Simulation summary

We ran optB88-vdW//rev-vdW-DF2 on the surface reaction HCOOH_ads → HCOO_ads + H_ads on single-crystal Ir(100) (remark: the same calculation in rev-vdW-DF2 missed its lab check) and found that its activation barrier from the adsorbed reactant is 0.30 eV and its energy of the transition state relative to the gas-phase reactant is -0.57 eV.

We ran r²SCAN+rVV10//rev-vdW-DF2 on SiCl$_2$F* → SiClF* + Cl* on Si-terminated ZrSi$_2$(021) (c < a < b) (remark: the same calculation in rev-vdW-DF2 missed its lab check; the saddle has no imaginary mode on a rigid slab; the barrier may be too low, as DFT didn't follow the whole path) and found that its activation barrier from the adsorbed reactant is 0.57 eV.

When the surface reaction SiH$_3$Cl* → SiH$_3$* + Cl* over CoSi(100) (Co/Si termination) at an acac coverage of 2.6 per nm² (1.56 nm² cell, acac: acetylacetonate) is calculated with r²SCAN+rVV10//rev-vdW-DF2 (remark: the same calculation in rev-vdW-DF2 missed its lab check on clean surfaces' barriers; the barrier may be too high, as the path starts above the reactants' lowest state; the slab's lower magnetic state isn't used), the activation barrier from the adsorbed reactant is 0.69 eV, the reverse activation barrier from the separately adsorbed products is 0.77 eV and the energy of the transition state relative to the gas-phase reactant is -0.02 eV.

When the reaction Ru(cymene)(tmm)* → Ru(CH2C(CH)CH2)(cymene)* + H* on Ru(0001) precovered with 3.8 NH per nm² (1.59 nm² cell, cymene: p-cymene, tmm: trimethylenemethane) is calculated with r²SCAN+rVV10//rev-vdW-DF2 (remark: the same calculation in rev-vdW-DF2 missed its lab check on clean surfaces' barriers), the activation barrier from the adsorbed reactant is 0.64 eV.